Calculations on an Al_Sn-Ta_Sn pair in rutile SnO2 (charge +1, spin 1/2, about Cs symmetry, nucleus: Sn with 6 O at 2.03 to 2.25 Å, 2.25 Å from the atom with the most spin) with HSE06 (remark: the isotropic part lacks core polarization) yield an A(¹¹⁹Sn) principal value (smallest in magnitude) of 73.0 MHz, an intermediate-magnitude principal value of the ¹¹⁹Sn hyperfine tensor of 77.3 MHz and an A(¹¹⁹Sn) principal value (largest in magnitude) of 92.0 MHz.